Simulation summary

According to PET-MAD, in a cluster expansion on structures that the potential relaxed and DFT didn't, MgZn3Te4 (I-42m) (pair: Mg Zn) has a cluster-expansion antisite content at 1000 K based on a machine-learning force field of 75 % and an energy of ordering from the cluster expansion of a machine-learned force field of -1 meV atom⁻¹.